Simulation summary

Zr-doped 2H-MoS2 (P63/mmc) with 4.17% of Mo sites substituted (7.7×10²⁰ cm⁻³), periodically doped bulk layered solid, neutral dopants, cell held at the pristine r2SCAN+rVV10 size and shape, no spin-orbit interaction by LAK on r²SCAN+rVV10 geometries (remark: not checked against measurements; its carriers just fill a band of the ordered array, and might be free in a random alloy) → energy of the K conduction valley above the CBM, undoped host 0.039 eV, change on doping of the K conduction-band valley energy relative to E_C 0.030 eV